Calculated properties

At the r²SCAN level, the recoil ejection of H from the surface of hydrogen-terminated Si$_{0.5}$Ge$_{0.5}$ (100)-(2×1) with singly capped dimer atoms, modified by adding 2.4 × 10¹⁴ cm⁻² of HCl (kick along the outward normal to the H atom, which has 1 H-Ge bond to the surface and lies 1.84 Å below the highest atom, 1.22 nm² cell at 0 K) (remark: Bader's method divides the host's own bonds unreliably) shows an average QTAIM charge of the Ge atoms directly bonded to it before the impulse of 0.10 e.